{"formula": "tantalum carbosulfide", "case": "nanosheet", "xc": "r2SCAN+SOC", "vacuum work function [eV]": 5.5}
{"formula": "CuHfPdSi₂(100) surface", "sg": "I-4m2, #119", "case": "slab thickness = 3.8 Å", "xc": "HSE12s", "remark": "doubtful", "vacuum work function [eV]": 4.2}
{"formula": "Nb₂TaW₃(110) surface", "sg": "P4/mmm, #123", "case": "slab thickness = 9.1 Å", "xc": "vdW-DF-cx", "vacuum work function [eV]": 4.8}
{"formula": "PdTaZn₂(110) surface", "sg": "P4/mmm, #123", "case": "slab thickness = 10.1 Å", "xc": "r2SCAN meta-GGA", "vacuum work function [eV]": 4.5}
{"formula": "Sn₇Y₃(100) surface", "sg": "Cmmm, #65", "case": "slab thickness = 4.4 Å", "xc": "r2SCAN meta-GGA", "vacuum work function [eV]": 3.9}
{"formula": "Pt3AgCu8", "case": "(001) film, about 13 Å thick ({111} on the underlying cubic axes)", "xc": "HSE06 hybrid DFT", "vacuum work function [eV]": 4.7}
{"formula": "La₂MgY(100) surface", "sg": "I-4m2, #119", "case": "slab thickness = 9.9 Å", "xc": "HISS", "vacuum work function [eV]": 2.9}
{"formula": "IrRh2In4", "sg": "R-3m", "case": "(10-11) surface, 7.7 Å film", "xc": "HSE06 hybrid DFT", "vacuum work function [eV]": 4.0}